1. Pt5Ba2Ge3 (space group Ibam, No. 72): r²SCAN volume 21.0 Å³ per atom
2. InBa (space group P6_3/mmc, No. 194): r2SCAN+rVV10 volume 47.3 Å³ per atom